Calculated properties

gaseous Cr(C6H6)(CO)2, name: (benzene)dicarbonylchromium
functional: ωB97M-V//ωB97X-D3(BJ)
remark: not checked against measurements; a ground state's spin is unsure
vertical ionisation energy (VIE): 6.43 eV
adiabatic IE: 5.93 eV
adiabatic electron affinity EA_ad: 0.76 eV

gaseous Ti(tBu)(OMe)3, name: (tert-butyl)trimethoxotitanium
functional: ωB97M-V//ωB97X-D3(BJ)
remark: not checked against measurements
vertical ionisation energy (VIE): 7.92 eV
adiabatic IE: 7.09 eV
adiabatic electron affinity EA_ad: 0.44 eV
negative-ion vertical detachment energy: 1.22 eV

gaseous Ti(OMe)3(OSiMe3), name: trimethoxo(trimethylsiloxo)titanium
functional: B2GP-PLYP-D3(BJ)//ωB97X-D3(BJ)
remark: not checked against measurements
vertical ionisation energy (VIE): 9.55 eV
adiabatic IE: 8.62 eV
adiabatic electron affinity EA_ad: 0.32 eV
negative-ion vertical detachment energy: 1.18 eV

gaseous SbH2(OtBu), name: (tert-butoxo)dihydridoantimony
functional: PBE0-D3(BJ)//ωB97X-D3(BJ)
remark: not checked against measurements
vertical ionisation energy (VIE): 9.18 eV
adiabatic electron affinity EA_ad: 0.16 eV
negative-ion vertical detachment energy: 1.61 eV

gaseous SbCl3(py), name: trichloro(pyridine)antimony
functional: B2GP-PLYP-D3(BJ)//ωB97X-D3(BJ)
remark: not checked against measurements
vertical ionisation energy (VIE): 9.29 eV
adiabatic IE: 8.56 eV
EA (vertical): 0.10 eV
electron affinity (adiabatic, anion in loosely held pieces): 1.61 eV
vertical detachment energy of the anion (weakly bound fragments): 3.71 eV

gaseous Ni(allyl)(hfac), name: (allyl)(hexafluoroacetylacetonato)nickel
functional: B2GP-PLYP-D3(BJ)//ωB97X-D3(BJ)
remark: not checked against measurements; the double hybrid and the other functionals disagree; spin-contaminated
vertical ionisation energy (VIE): 8.91 eV

gaseous YPhCl2, name: dichloro(phenyl)yttrium
functional: r²SCAN-D4//ωB97X-D3(BJ)
remark: not checked against measurements
vertical ionisation energy (VIE): 8.90 eV
adiabatic ionization energy (rearranged cation): 7.60 eV
EA (vertical): 1.04 eV
adiabatic electron affinity (rearranged anion): 1.29 eV
vertical electron detachment energy of the rearranged anion: 1.49 eV

gaseous FeF2(CO)4, name: tetracarbonyldifluoroiron
functional: r²SCAN-D4//ωB97X-D3(BJ)
remark: not checked against measurements; a ground state's spin is unsure; this method's vertical and adiabatic electronic energies are in an impossible order, so at least one is poor; a species has a lower, looser form
vertical ionisation energy (VIE): 9.32 eV
adiabatic IE: 9.43 eV

gaseous MnCp(CO)(CNMe), name: carbonyl(cyclopentadienyl)(methyl isocyanide)manganese
functional: B2GP-PLYP-D3(BJ)//ωB97X-D3(BJ)
remark: not checked against measurements; a ground state's spin is unsure; spin-contaminated
vertical ionisation energy (VIE): 5.72 eV
adiabatic IE: 5.48 eV
EA (vertical): 0.17 eV
adiabatic electron affinity EA_ad: 0.90 eV

gaseous Cu(nacnac)(NCMe), name: (acetonitrile)(N,N'-dimethyl-2,4-pentanediiminato)copper
functional: ωB97M-V//ωB97X-D3(BJ)
remark: not checked against measurements
vertical ionisation energy (VIE): 6.51 eV
adiabatic ionization energy (rearranged cation): 5.91 eV

gaseous PCl2(NiPr2), name: dichloro(diisopropylamino)phosphine
functional: r²SCAN-D4//ωB97X-D3(BJ)
remark: not checked against measurements
vertical ionisation energy (VIE): 8.50 eV
adiabatic electron affinity EA_ad: 1.00 eV
negative-ion vertical detachment energy: 3.12 eV

gaseous InCpMe2, name: (cyclopentadienyl)dimethylindium
functional: CCSD(T)//ωB97X-D3(BJ)
remark: not checked against measurements
vertical ionisation energy (VIE): 8.03 eV
adiabatic IE: 7.51 eV
adiabatic electron affinity (rearranged anion): 0.57 eV
vertical electron detachment energy of the rearranged anion: 1.50 eV